1. WSeTe on Mo0.5W0.5Te2: r²SCAN+rVV10 with HSE06 band edges electron barrier from the lower sheet into the upper 0.426 eV
2. MoSeTe/Mo0.5W0.5S2 van der Waals heterostructure: r²SCAN+rVV10 with HSE06 band edges electron barrier from the lower sheet into the upper 0.555 eV